Simulation summary

- Nb2MoPd (P4/mmm): PBEsol DOS within ~0.2 eV of EF 0.923 states/eV per atom, average vF 3.884 10⁵ m/s, GH 63.52 GPa, Hill Young's modulus EH 173.4 GPa, single-crystal elastic constant C11 315.5 GPa, single-crystal elastic constant C12 174.8 GPa
- Ga2AlInO6 (Cm): G0W0+BSE 589 nm refractive index with excitonic contributions included 1.877
- GaMn2Ti (Fm-3m): r2SCAN (remark: doubtful) DOS within ~0.2 eV of EF 0.707 states/eV per atom, average vF 4.161 10⁵ m/s, near-EF spin polarization -27.05 %, largest local spin magnetic moment μ_spin 3.259 Bohr magnetons
- Fe3Mn (Pm-3m): MEAM (force field) isotropic aggregate VS 2.445 km/s, Debye temperature from elastic constants 359.4 K
- RbCsHOCl (P1), +0.75% biaxial strain parallel to (001): MACE-MPA-0 (machine-learned potential) V/N 29.0 Å³/atom
- ordered MgSe0.5Te0.5 (R-3m), -0.8% biaxial strain parallel to (0001): r2SCAN strain perpendicular to the (0001) plane 0.439 %
- HgTe (P42/mnm), +0.5% biaxial strain parallel to (001): PBEsol energy difference ΔE with respect to the unstrained lattice 0.289 meV/atom, average in-plane stress (tensile positive) 0.253 GPa
- GaTi2O (R3m): vdW-DF3-opt1 DOS within ~0.2 eV of EF 0.683 states/eV per atom, average vF 2.004 10⁵ m/s
- Ag3KSe2 (P-3m1): PBEsol formation enthalpy -0.35 eV atom⁻¹
- BeCdHgTe3 (P3m1): WC hole conductivity effective mass (directional harmonic mean) 0.120 m_e
- BiLi2NaI6 (R3), +3% biaxial strain parallel to (0001): PET-OMat-S (machine-learned potential) V/N 38.2 Å³/atom
- SrIn2Cl2Br2 (C2/m): rVV10 bulk modulus 20 GPa
- Ti2Si (Immm): LDA DOS within ~0.2 eV of EF 0.760 states/eV per atom, average vF 2.636 10⁵ m/s
- RbLiZnSe2 (I-4m2): PBEsol V/N 23.6 Å³/atom
- BiHgCsF6 (P312): PET-MAD-S 1.6 (machine-learned potential) bulk modulus 22 GPa
- BaSrIn4O8 (Pm): r2SCAN hole conductivity effective mass (directional harmonic mean) 1.487 m_e, highest zone-center phonon frequency of the computed cell 568.0 cm-1, alloy formation enthalpy from the P21/m parent compounds BaIn2O4 and SrIn2O4 6.649 meV/atom